Calculated properties

Q: What does AM05 give for Si substituting for Ga in Mo2GaC MAX phase (space group P63/mmc) (1 in 8)?
A: The density of states N(E) averaged over approximately E_F ± 0.4 eV is 0.576 states/eV per atom.

Q: What does PBEsol give for neutral antisite Y on the Au sublattice (next to 4 Al, 5 Au and 1 Y) in Al₄Au₈Y (space group No. 2) (26 atoms per supercell)?
A: The density of states N(E) averaged over approximately E_F ± 0.4 eV is 0.321 states/eV per atom.

Q: What does optPBE-vdW give for the neutral S vacancy (next to 1 Ta and 2 W) in a sheet of SnW₂TaS₈ (36 atoms per supercell)?
A: The density of states N(E) averaged over approximately E_F ± 0.4 eV is 0.362 states/eV per atom.

Q: What does rVV10 give for CaNb6Sn6 (space group P6/mmm)?
A: The density of states N(E) averaged over approximately E_F ± 0.4 eV is 0.529 states/eV per atom.

Q: What does HSE06 give for the neutral Cu vacancy (site 2 of 2) in Cu₄AgF₈ (space group No. 12) (26 atoms per supercell) (remark: doubtful: the average over energy may be far from the value at the Fermi level itself, and can even change the other way)?
A: The density of states N(E) averaged over approximately E_F ± 0.4 eV is 0.001 states/eV per atom.

Q: What does LDA give for Ir₈ReMn (space group No. 83)?
A: The density of states N(E) averaged over approximately E_F ± 0.4 eV is 0.924 states/eV per atom, the spin polarization near E_F is -1.58 % and the highest spin magnetic moment among all atomic sites is 2.433 μB.

Q: What does HSE06 give for neutral O in an interstitial position in Co₃Ti₅ (space group No. 193) (32 atoms per supercell)?
A: The density of states N(E) averaged over approximately E_F ± 0.4 eV is 0.726 states/eV per atom.

Task: estimate the r²SCAN result for Al₂Mo₂Ti (space group No. 127).
Answer: density of states N(E) averaged over approximately E_F ± 0.4 eV 0.363 states/eV per atom

Q: What does optB88-vdW give for 1T-SiTe₂ (remark: doubtful)?
A: The density of states N(E) averaged over approximately E_F ± 0.4 eV is 0.429 states/eV per atom.

Q: What does HSE06 give for NbMoPt2Al4 (space group Pmm2)?
A: The density of states N(E) averaged over approximately E_F ± 0.4 eV is 0.462 states/eV per atom.

Task: estimate the r2SCAN+D4 result for rock-salt YbAs.
Answer: density of states N(E) averaged over approximately E_F ± 0.4 eV 5.000 states/eV per atom

Q: What does PBEsol give for Hf substituting for Sc in Sc2RhGa8 (space group Cmmm) (1 in 6)?
A: The density of states N(E) averaged over approximately E_F ± 0.4 eV is 0.325 states/eV per atom.

Task: estimate the HSE06+D3(BJ) result for a neutral Ta self-interstitial in ZrTaS₄ (space group No. 10) (24 atoms per supercell).
Answer: density of states N(E) averaged over approximately E_F ± 0.4 eV 0.379 states/eV per atom

Q: What does PBEsol give for PtCu2Ni4 (space group P-1)?
A: The density of states N(E) averaged over approximately E_F ± 0.4 eV is 1.360 states/eV per atom, the spin polarization near E_F is -39.92 %, the highest spin magnetic moment among all atomic sites is 0.499 μB and the ΔE_mix vs. R-3 PtNi₆ and R-3 PtCu₆ is 28.40 meV per atom.

Task: estimate the HSE06 result for PdHf₂Sb₃ (space group No. 115).
Answer: density of states N(E) averaged over approximately E_F ± 0.4 eV 0.395 states/eV per atom

Task: estimate the r²SCAN result for ZnCu₆O₈ (space group No. 139).
Answer: density of states N(E) averaged over approximately E_F ± 0.4 eV 0.452 states/eV per atom

Task: estimate the r²SCAN result for Cu₂RhSc (space group No. 123).
Answer: density of states N(E) averaged over approximately E_F ± 0.4 eV 0.208 states/eV per atom

Task: estimate the PBEsol result for In incorporated on the Mg sublattice in AlAu₄Sc₂Mg (space group No. 166) (substitution level 1/4).
Answer: density of states N(E) averaged over approximately E_F ± 0.4 eV 0.447 states/eV per atom

Task: estimate the HSE06 result for Co incorporated on the Ni sublattice (6-fold site) in Cu₂Ni₇La₃ (space group No. 12) (substitution level 1/21).
Answer: density of states N(E) averaged over approximately E_F ± 0.4 eV 0.433 states/eV per atom

Q: What does r²SCAN give for Hf2Ti7MnNb2N12 (space group Imma) (far pair) (remark: doubtful)?
A: The density of states N(E) averaged over approximately E_F ± 0.4 eV is 0.383 states/eV per atom, the total spin moment per cell is 8.408 μB and the highest spin magnetic moment among all atomic sites is 3.937 μB.

Task: estimate the HSE06 result for Nb₃TiCN₃ (space group No. 221).
Answer: density of states N(E) averaged over approximately E_F ± 0.4 eV 0.379 states/eV per atom

Q: What does r2SCAN+SOC give for a two-dimensional crystal of Sn₃Se₄?
A: The density of states N(E) averaged over approximately E_F ± 0.4 eV is 0.420 states/eV per atom.

Q: What does WC give for a neutral Ru vacancy (site 2 of 2) in Ti5Ru4Zn (space group P4/mmm) (40-atom cell)?
A: The density of states N(E) averaged over approximately E_F ± 0.4 eV is 0.496 states/eV per atom.

Task: estimate the r²SCAN result for Pt2Co5Al7 (space group P2/m).
Answer: density of states N(E) averaged over approximately E_F ± 0.4 eV 0.316 states/eV per atom, spin polarization near E_F 36.45 % and highest spin magnetic moment among all atomic sites 0.879 μB